DFT results

(0001) ferric oxide surface (R-3c), slab thickness = 6.6 Å; rigid-ion Morse (force field); surface energy: 3.59 J/m2; vs measured: Fe2O3 (haematite, R-3c): mean surface energy = 1.357 J/m² (surface free energy in vacuo)
(110) L10 NiFe surface (P4/mmm), slab thickness = 3.5 Å; DFT (PBEsol); surface energy: 2.73 J/m2
(11-20) CoMnN2 surface (R3m), slab thickness = 8.9 Å; DFT (PBEsol) (remark: doubtful); surface energy: 1.55 J/m2
(11-20) Sc3AlN4 surface (R-3m), slab thickness = 6.3 Å; DFT (PBE); surface energy: 2.33 J/m2
HInO2 (Pmn21), (100) surface, 11.7 Å film; MACE-MPA-0 (machine-learned potential); surface energy: 1.18 J/m2
rock-salt NaCl (Fm-3m), (001) surface, 5.6 Å film; vdW-DF-cx; surface energy: 0.29 J/m2; vs measured: surface energy = 0.3 J/m² ((001) face, extrapolated to 0 K, cleavage or contact angle)
(11-20) MgCdZnTe3 surface (P3m1), slab thickness = 6.8 Å; WC (remark: doubtful: it includes the strain energy of another functional's geometry); surface energy: 0.35 J/m2
(110) SrZn2Ag surface (P4/mmm), slab thickness = 7.3 Å; PBE+D3 (remark: doubtful: it includes the strain energy of another functional's geometry); surface energy: 0.81 J/m2
low quartz (silica), (0001) face, slab thickness = 9.1 Å; DFT (PBEsol); surface energy: 2.38 J/m2; vs measured: SiO2 (quartz, P3121): mean surface energy = 0.78 J/m² (powder)
(110) hafnium titanate surface (I4_1md), slab thickness = 7.1 Å; DFT (PBEsol); surface energy: 1.12 J/m2
(110) CrCo surface (P4/mmm), slab thickness = 6.9 Å; MACE-MPA-0 (machine-learned potential); surface energy: 2.76 J/m2
Cd4HgSSe4 (R3m), (11-20) surface, 8.6 Å film; PET-OMat-S (machine-learned potential); surface energy: 0.23 J/m2